Computed values

Within r2SCAN, CaPd5In2 [No. 71] is found to have a volume-normalized absorption cross section of a small nanosphere in water (400–700 nm) of 20 μm²/μm³ and a volume-normalized absorption cross section of a small nanosphere in water (700–1350 nm) of 4.9 μm²/μm³.
C5H3AgN6 [No. 14] was studied in r2SCAN+rVV10, where its average Bader charge of Ag equals 0.67 e, its average Bader charge of C equals 0.65 e, its average Bader charge of N equals -0.72 e and its average Bader charge of H equals 0.13 e.
LaRhH2 [No. 123] was studied in r2SCAN, where its interband imaginary permittivity ε″ at 0.5 eV equals 22, its interband imaginary permittivity ε″ at 0.75 eV equals 9.5, its interband imaginary permittivity ε″ at 1 eV equals 5.5, its interband imaginary permittivity ε″ at 1.25 eV equals 6.9, its interband imaginary permittivity ε″ at 1.5 eV equals 8.6 and its interband imaginary permittivity ε″ at 2 eV equals 10.
RbCrF6 [No. 148] was studied in r2SCAN+U, where its magnetic polarization J equals 0.098 T.
Within r2SCAN+U+rVV10, MnCl2 [No. 164] is found to have an average Bader charge of Mn of 1.45 e and an average Bader charge of Cl of -0.73 e.
Na3CrV2Te6 [No. 12] was studied in r2SCAN+rVV10, where its average Bader charge of Na equals 0.84 e, its average Bader charge of Cr equals 1.03 e, its average Bader charge of V equals 1.18 e and its average Bader charge of Te equals -0.98 e.
Within r2SCAN+rVV10, GeVSe3 [No. 2] is found to have an E above hull of 23 meV atom⁻¹, an atomization energy per atom of 4.04 eV per atom and a crystal density of 5.29 g/cm^3.
Within r2SCAN, Sr3Mn4Ge4 [No. 217] is found to have a mean atoms-in-molecules (AIM) basin volume for Sr of 20.4 Å^3, a mean atoms-in-molecules (AIM) basin volume for Mn of 15.4 Å^3 and a mean atoms-in-molecules (AIM) basin volume for Ge of 31.5 Å^3.